## MgO2Sn (No. 99)
rSCAN results
computed band gap: 1.9 eV

## GeSi3TiV (No. 5), -1.6% uniaxial strain along [001]
PET-MAD-S 1.6 (machine-learned potential) results
volume: 13 Å³/atom

## GeSc2Te4 (No. 66)
PW91 results
remark: doubtful: it includes the strain energy of another functional's geometry
formation energy: -0.8 eV/atom

## MgP2Rh (No. 160)
SevenNet-l3i5 (machine-learned potential) results
volume: 21 Å³/atom

## bcc Nb, -0.75% biaxial strain in the (001) plane
DFT-PBEsol results
density of states within about 0.2 eV of the Fermi level: 1.461 states/eV per atom
mean Fermi velocity: 5.785 10⁵ m/s
energy relative to the unstrained cell: 1.657 meV/atom
mean in-plane stress, positive in tension: -1.995 GPa

## HfNi2Sb2Sr (No. 160), -1% uniaxial strain along [1-100]
SevenNet-0 (machine-learned potential) results
energy relative to the unstrained cell: 0.612 meV/atom
uniaxial stress, positive in tension: -0.832 GPa

## ordered WNbSe3.5Te0.5 (No. 6), -1.5% biaxial strain in the (001) plane
DFT-PBE results
density of states within about 0.4 eV of the Fermi level: 0.467 states/eV per atom

## ErO3V (No. 221)
PET-OMat-S (machine-learned potential) results
volume: 12 Å³/atom